Formula  Space group  Case  Functional  Remark  Result
VIr₂ intermetallic  I4₁/amd, tetragonal  -  LDA  doubtful: it includes the strain energy of another functional's geometry  formation energy -0.47 eV/atom
La₂Ir₄GaSi₃ (lanthanum iridium gallium silicide)  P4̄m2, tetragonal  neutral vacant Si site (5-fold site), 30-atom cell, from the pure elements  r2SCAN  -  defect formation energy 3.49 eV
TiV₂Ir intermetallic  F4̄3m, cubic  (110) facet, 8.5 Å film  PBEsol  -  E_vac − E_F 4.66 eV
TaMo₄S₁₀ (tantalum molybdenum sulfide)  Cm, monoclinic  neutral vacant S site (site 7 of 10), 30-atom cell  TASK  -  electronic DOS in a window of about ±0.4 eV centered on the Fermi energy 0.150 states/eV per atom